Simulation summary

1. free-standing (111) slab of nonpolar orthorhombic (Pbcn) HfO2 with 5 cation layers, indices based on a 4.9 × 5.7 × 5.2 Å unit cell, bare surfaces: r2SCAN+rVV10 (remark: not checked against measurements) surface stress along the cell's 7.15 Å edge (positive if tensile) 1.68 N/m, surface stress perpendicular to the cell's 7.15 Å edge (positive if tensile) 1.63 N/m, magnitude of the shear surface stress along the cell's 7.15 Å edge 0.56 N/m